Q: What does HSE06 give for In2PbZrO6 (indium lead zirconium oxide) (space group No. 146)?
A: The calculated lowest direct bandgap is 4.120 eV and the median energy of optical transitions is 8.062 eV.

Q: What does B1WC give for CuAg3Zn2Si2S8 (space group P1) (+1% uniaxial strain along [010])?
A: The calculated lowest direct bandgap is 2.411 eV.

Task: estimate the DD-PBE0 result for C6H4FNO (space group No. 4).
Answer: calculated lowest direct bandgap 3.060 eV

Q: What does HSE06 give for HfZrSiO6 (space group I4mm) (on the lattice of HfZrTiO6)?
A: The calculated lowest direct bandgap is 2.278 eV.

Task: estimate the HSE06 result for Al2NP (space group R3m) (at 6 GPa).
Answer: calculated lowest direct bandgap 0.332 eV

Q: What does HSE06+D3 give for C6H17SbN2O5 (space group No. 2) (in the C6H17AsN2O5 lattice)?
A: The calculated lowest direct bandgap is 4.211 eV.

Q: What does HSE06 give for Ba3Sr2Nb4O15 (barium strontium niobium oxide) (space group No. 156)?
A: The calculated lowest direct bandgap is 4.235 eV.

Task: estimate the PBEsol result for Al2Ga3N3As2 (space group No. 5) (+3% (001) biaxial strain).
Answer: calculated lowest direct bandgap 0.861 eV

Q: What does PBEsol give for Pb2BiNbO6 (lead bismuth niobium oxide) (space group No. 2) (in the Ba2BiNbO6 lattice)?
A: The calculated lowest direct bandgap is 1.790 eV.

Task: estimate the r2SCAN result for BaSr2Ti3O9 (barium strontium titanium oxide) (space group No. 164) (+1.6% (0001) biaxial strain).
Answer: calculated lowest direct bandgap 2.349 eV

Task: estimate the HSE03 result for CdSe (cadmium selenide) (space group No. 225) (remark: doubtful).
Answer: calculated lowest direct bandgap 1.612 eV
Experimentally, CdSe (P63mc) has a band gap of 1.8 eV (0 K).

Task: estimate the r2SCAN result for PbCu2SiTe4 (space group No. 23) (in the BaCu2SiTe4 lattice).
Answer: calculated lowest direct bandgap 0.615 eV